Simulation summary

* antiferrodistortive SrTiO3: DFT-PBEsol formation energy -3.25 eV/atom [measured: SrTiO3 (Pm-3m): formation enthalpy -400.9 kcal/mol (298 K)]
* Y3MgOs2Ir2 (space group P4/mmm): DFT-r2SCAN formation energy -0.31 eV/atom
* La2MoN3 (space group Immm): DFT-r2SCAN formation energy -1.27 eV/atom
* tetragonal Zn3P2: DFT-r2SCAN formation energy -0.28 eV/atom [measured: formation enthalpy -165.3 kJ/mol (298 K)]
* La2Y2O5(O2) (space group C2/m): DFT-r2SCAN formation energy -3.43 eV/atom
* Lu2HfTi3Ga3N3 (space group Cm): DFT-r2SCAN formation energy -1.31 eV/atom
* SrPtIn2 (space group Cmcm): DFT-r2SCAN formation energy -0.80 eV/atom
* Ti3TaO (space group Pm-3m): DFT-r2SCAN formation energy -1.16 eV/atom
* HfTiReAl (space group F-43m): DFT-r2SCAN formation energy -0.41 eV/atom
* TiTaVCr3 (space group R3m): DFT-r2SCAN formation energy -0.01 eV/atom
* ErPt6Ga (space group P4/mmm): DFT-r2SCAN formation energy -0.80 eV/atom
* Mo2Ni3P (space group Fd-3m): DFT-r2SCAN formation energy 0.30 eV/atom